Calculated properties

| Crystal | Space group | Method | Mean atomic volume [Å^3/atom] |
|---|---|---|---|
| Be2 F13 Ga2 Li3 | P3, trigonal | r2SCAN | 12 |
| K4 Na2 O11 Os2 | P4mm, tetragonal | r2SCAN | 15 |